Computed values

non-crystalline Sn$_{22.7}$Zn$_{6.9}$Si$_{3.6}$Ga$_{2.9}$O$_{63.9}$ by r²SCAN with HSE06's shift (remark: a learned potential made the glass) → theoretical optical band gap E$_{g}$ from the Tauc plot 2.460 eV, n(633 nm) 2.003
non-crystalline (Ti$_{0.64}$Ge$_{0.36}$)O$_{2}$ by r²SCAN with HSE06's shift (remark: a learned potential made the glass) → theoretical optical band gap E$_{g}$ from the Tauc plot 4.269 eV, n(633 nm) 2.126
amorphous Si89Ba11 oxynitride with 75% N by r²SCAN with HSE06's shift (remark: a learned potential made the glass) → theoretical optical band gap E$_{g}$ from the Tauc plot 4.545 eV, n(633 nm) 1.910
non-crystalline Al$_{20}$Si$_{13.1}$Mg$_{5.4}$O$_{61.5}$ by r²SCAN with HSE06's shift (remark: a learned potential made the glass) → theoretical optical band gap E$_{g}$ from the Tauc plot 5.806 eV, n(633 nm) 1.602
non-crystalline Zr$_{26.4}$Sc$_{8.3}$O$_{65.3}$ by r²SCAN with HSE06's shift (remark: a learned potential made the glass) → theoretical optical band gap E$_{g}$ from the Tauc plot 5.098 eV, n(633 nm) 2.191
amorphous Hf54Si20Ta14Nb12 oxide by r²SCAN with HSE06's shift (remark: a learned potential made the glass) → theoretical optical band gap E$_{g}$ from the Tauc plot 4.664 eV, n(633 nm) 2.022
non-crystalline Si$_{19}$Zr$_{6.2}$Mg$_{5.5}$P$_{3.8}$O$_{65.5}$ by r²SCAN with HSE06's shift (remark: a learned potential made the glass) → theoretical optical band gap E$_{g}$ from the Tauc plot 5.925 eV, n(633 nm) 1.626
non-crystalline germanium-silicon-sulfur (28 at.% Ge, 39 at.% Si and 33 at.% S) by r²SCAN with HSE06's shift (remark: a learned potential made the glass; this method failed a lab check: Tauc gap, between like materials) → theoretical optical band gap E$_{g}$ from the Tauc plot 1.237 eV
non-crystalline Zr$_{19.5}$La$_{16.6}$O$_{63.9}$ by r²SCAN with HSE06's shift (remark: a learned potential made the glass) → theoretical optical band gap E$_{g}$ from the Tauc plot 5.276 eV, n(633 nm) 2.113
amorphous Al70B30 oxide by r²SCAN with HSE06's shift (remark: a learned potential made the glass) → theoretical optical band gap E$_{g}$ from the Tauc plot 6.245 eV, n(633 nm) 1.614
amorphous Hf68Y17Mg15 oxide by r²SCAN with HSE06's shift (remark: a learned potential made the glass) → theoretical optical band gap E$_{g}$ from the Tauc plot 5.513 eV, n(633 nm) 2.034
non-crystalline germanium-silicon-selenium-sulfur (14 at.% Ge, 19 at.% Si, 31 at.% Se and 36 at.% S) by r²SCAN with HSE06's shift (remark: a learned potential made the glass; this method failed a lab check: Tauc gap, between like materials) → theoretical optical band gap E$_{g}$ from the Tauc plot 2.296 eV
amorphous Ge32Se25Te24S19 by r²SCAN with HSE06's shift (remark: a learned potential made the glass; this method failed a lab check: Tauc gap, between like materials) → theoretical optical band gap E$_{g}$ from the Tauc plot 1.048 eV
non-crystalline Si$_{25.2}$Al$_{4.8}$Mg$_{3.7}$B$_{2.9}$O$_{59}$N$_{4.4}$ by r²SCAN with HSE06's shift (remark: a learned potential made the glass) → theoretical optical band gap E$_{g}$ from the Tauc plot 6.534 eV, n(633 nm) 1.541
non-crystalline Ti$_{24}$Zn$_{6.4}$Ta$_{2.8}$Al$_{2.1}$O$_{64.7}$ by r²SCAN with HSE06's shift (remark: a learned potential made the glass) → theoretical optical band gap E$_{g}$ from the Tauc plot 4.109 eV, n(633 nm) 2.302
non-crystalline In$_{16.7}$Hf$_{8.3}$Sn$_{5.6}$W$_{4.2}$O$_{65.3}$ by r²SCAN with HSE06's shift (remark: a learned potential made the glass) → theoretical optical band gap E$_{g}$ from the Tauc plot 3.496 eV, n(633 nm) 2.080
non-crystalline germanium-silicon-selenium (7 at.% Ge, 20 at.% Si and 73 at.% Se) by r²SCAN with HSE06's shift (remark: a learned potential made the glass; this method failed a lab check: Tauc gap, between like materials) → theoretical optical band gap E$_{g}$ from the Tauc plot 1.773 eV
non-crystalline Ta$_{22.7}$Si$_{6.8}$O$_{70.5}$ by r²SCAN with HSE06's shift (remark: a learned potential made the glass) → theoretical optical band gap E$_{g}$ from the Tauc plot 4.833 eV, n(633 nm) 1.953
non-crystalline Hf$_{20.1}$La$_{10.4}$Mg$_{6.7}$O$_{62.7}$ by r²SCAN with HSE06's shift (remark: a learned potential made the glass) → theoretical optical band gap E$_{g}$ from the Tauc plot 5.463 eV, n(633 nm) 2.024
non-crystalline Y$_{28.1}$Al$_{5.8}$Hf$_{5.1}$O$_{61}$ by r²SCAN with HSE06's shift (remark: a learned potential made the glass) → theoretical optical band gap E$_{g}$ from the Tauc plot 5.447 eV, n(633 nm) 1.969
non-crystalline Hf$_{20.6}$Zr$_{10.8}$Y$_{2.4}$O$_{66.3}$ by r²SCAN with HSE06's shift (remark: a learned potential made the glass) → theoretical optical band gap E$_{g}$ from the Tauc plot 5.328 eV, n(633 nm) 2.114
amorphous Ge33Sb17S28Te22 by r²SCAN with HSE06's shift (remark: a learned potential made the glass; this method failed a lab check: Tauc gap, between like materials) → theoretical optical band gap E$_{g}$ from the Tauc plot 0.577 eV
non-crystalline Hf$_{21.8}$Al$_{8}$Zr$_{4.9}$O$_{65.3}$ by r²SCAN with HSE06's shift (remark: a learned potential made the glass) → theoretical optical band gap E$_{g}$ from the Tauc plot 5.443 eV, n(633 nm) 2.028
non-crystalline gallium-antimony-tellurium-selenium (20 at.% Ga, 21 at.% Sb, 10 at.% Te and 49 at.% Se) by r²SCAN with HSE06's shift (remark: a learned potential made the glass; this method failed a lab check: Tauc gap, between like materials) → theoretical optical band gap E$_{g}$ from the Tauc plot 1.444 eV
non-crystalline Nb$_{10.6}$Ta$_{7.3}$Ti$_{4.9}$Te$_{7.6}$O$_{69.7}$ by r²SCAN with HSE06's shift (remark: a learned potential made the glass) → theoretical optical band gap E$_{g}$ from the Tauc plot 3.925 eV, n(633 nm) 2.168
amorphous Ta78Zn12Al10 oxide by r²SCAN with HSE06's shift (remark: a learned potential made the glass) → theoretical optical band gap E$_{g}$ from the Tauc plot 4.725 eV, n(633 nm) 2.037
non-crystalline germanium-selenium (16 at.% Ge and 84 at.% Se) by r²SCAN with HSE06's shift (remark: a learned potential made the glass; this method failed a lab check: Tauc gap, between like materials) → theoretical optical band gap E$_{g}$ from the Tauc plot 1.638 eV
amorphous Si37B33Al30 oxide by r²SCAN with HSE06's shift (remark: a learned potential made the glass) → theoretical optical band gap E$_{g}$ from the Tauc plot 6.922 eV, n(633 nm) 1.507
non-crystalline Al$_{34.9}$Sc$_{7.2}$O$_{47.5}$N$_{10.4}$ by r²SCAN with HSE06's shift (remark: a learned potential made the glass) → theoretical optical band gap E$_{g}$ from the Tauc plot 5.004 eV, n(633 nm) 1.829
non-crystalline Hf$_{30.5}$Zr$_{5}$O$_{51.6}$N$_{12.9}$ by r²SCAN with HSE06's shift (remark: a learned potential made the glass) → theoretical optical band gap E$_{g}$ from the Tauc plot 3.681 eV, n(633 nm) 2.267
non-crystalline Si$_{19.5}$Al$_{10.5}$B$_{6.1}$O$_{63.9}$ by r²SCAN with HSE06's shift (remark: a learned potential made the glass) → theoretical optical band gap E$_{g}$ from the Tauc plot 6.795 eV, n(633 nm) 1.506
amorphous Ge31Si13In12Se44 by r²SCAN with HSE06's shift (remark: a learned potential made the glass; this method failed a lab check: Tauc gap, between like materials) → theoretical optical band gap E$_{g}$ from the Tauc plot 0.761 eV